## SnGe5 [Pmm2], Sb(Ge) defect (site 4 of 7), 1 in 20
r²SCAN-L results
N(E) within ~0.4 eV of EF: 0.193 states/eV per atom